First-principles data

[r²SCAN] rhombohedral ordered HgTe0.8S0.2 [R3m, no. 160]: V/N = 33.5 Å³ per atom
[r²SCAN] monoclinic Ta2BeSi [P21/m, no. 11]: V/N = 13.9 Å³ per atom